Computed values

According to PBEsol, TaNbN₂ (tantalum niobium nitride) (P6̄m2, hexagonal) has a volume per atom of 10.6 Å^3/atom.

According to PBE, strontium hydride (Fm3̄m, cubic) has a ρ of 2.943 g/cc, a nearest-neighbor distance averaged over all atoms of 2.542 Å, a lattice parameter along the a axis of 5.870 Å and an avg. NN distance at the H site (4 neighbors) of 2.542 Å. In the lab, SrH2 (orthorhombic, Pnma) shows a density of 3.269 g/cm³.

According to PBEsol, CdZnSnO4 (Imma) (-4.5% uniaxial strain along [100], other dimensions held) has a nearest-neighbor distance averaged over all atoms of 2.022 Å, a shortest Zn–neighbor distance in the first coordination shell of 1.951 Å and a longest Zn bond length in the first coordination shell of 2.018 Å.

At the revPBE level, Hf2TiSe6 (Immm) shows a theoretical energy band gap of 0.00 eV.

According to PBE, ZrAlC2 (P4/mmm) has a bulk modulus B of 188 GPa.

According to r2SCAN0, Cd2MgSe3 (P3m1) has a theoretical energy band gap of 3.01 eV.

According to PBE, an isolated sheet of HfZrSe₄ (hafnium zirconium selenide) (uniaxial strain εyy = -2.4%, y in-plane and ⊥ shortest lattice vector) has a valence band maximum below the vacuum level of 5.27 eV.

According to PBE, CsRbI₈ (cesium rubidium iodide) (Pc, monoclinic) ((001) in-plane biaxial strain of -1%) has a volume per atom of 51.4 Å^3/atom.

At the PBE level, Fe₅Mn intermetallic (P3̄m1, trigonal) shows a volume per atom of 10.6 Å^3/atom.

According to PBEsol, K2NiF4-type Sr₂ZrO₄ has a harmonic mean of the directional hole effective masses of 1.487 m₀.

At the PET-OMat-S (machine-learned potential) level, FeNiSi₂ (iron nickel silicide) (Pmn2₁, orthorhombic) ((001) in-plane biaxial strain of -1.5%) shows an E_strained − E_unstrained of 5.594 meV atom⁻¹ and a direction-averaged in-plane stress σip (positive for tension) of -5.106 GPa.

According to SevenNet-0 (machine-learned potential), zinc selenate (F4̄3m, cubic) has an enthalpy of formation of -0.16 eV per atom. As measured, ZnSeO4 (phase not stated) has a formation enthalpy of -664.73 kJ/mol (298.15 K, solution calorimetry).